{"compound": "cubic MgV₄S₈(001) surface", "space_group": "#216", "system": "14.6 Å thick layer", "method": "HISS", "remark": "doubtful: it includes the strain energy of another functional's geometry", "surface energy σ [J/m2]": 0.1}
{"compound": "orthorhombic Ca₂Au₃Al₄Si₂(110) surface", "space_group": "#65", "system": "4.1 Å thick layer", "method": "vdW-DF-cx", "remark": "doubtful: it includes the strain energy of another functional's geometry", "surface energy σ [J/m2]": 1.4}
{"compound": "tetragonal ZrPd₅In₄(101) surface", "space_group": "#123", "system": "9.8 Å thick layer", "method": "PET-MAD-S 1.6 (machine-learned potential)", "surface energy σ [J/m2]": 1.4}
{"compound": "SrPdCuGe2", "space_group": "I-4m2", "system": "(100) surface, 6.5 Å film", "method": "DFT-PBEsol", "surface energy σ [J/m2]": 1.1}
{"compound": "trigonal LuCuZnAs₂(112̄0) surface", "space_group": "#156", "system": "4.0 Å thick layer", "method": "DFT-PBEsol", "surface energy σ [J/m2]": 0.8}
{"compound": "orthorhombic Pd₂In(100) surface", "space_group": "#62", "system": "11.3 Å thick layer", "method": "DFT-r2SCAN", "surface energy σ [J/m2]": 1.3}
{"compound": "trigonal AgCu₂(112̄0) surface", "space_group": "#151", "system": "8.4 Å thick layer", "method": "mBEEF", "remark": "doubtful: it includes the strain energy of another functional's geometry", "surface energy σ [J/m2]": 1.1}
{"compound": "trigonal ordered Mg₀.₅Hg₀.₅Te(112̄0) surface", "space_group": "#156", "system": "9.2 Å thick layer", "method": "SCAN", "remark": "doubtful: it includes the strain energy of another functional's geometry", "surface energy σ [J/m2]": 0.2}
{"compound": "rhombohedral KGdTe₂(112̄0) surface", "space_group": "#166", "system": "8.9 Å thick layer", "method": "DFT-HSE06", "remark": "doubtful: it includes the strain energy of another functional's geometry", "surface energy σ [J/m2]": 0.5}
{"compound": "monoclinic Ag₂InGaSe₂Te₂(100) surface", "space_group": "#5", "system": "12.5 Å thick layer", "method": "r2SCAN+D4", "remark": "doubtful: it includes the strain energy of another functional's geometry", "surface energy σ [J/m2]": 0.6}
{"compound": "rhombohedral Ag₃AuSe₂(101̄0) surface", "space_group": "#155", "system": "4.2 Å thick layer", "method": "PET-OMAD-S (machine-learned potential)", "surface energy σ [J/m2]": 0.2}
{"compound": "hexagonal MgIn₂(101̄0) surface", "space_group": "#189", "system": "14.5 Å thick layer", "method": "DFT-PBEsol", "surface energy σ [J/m2]": 0.6}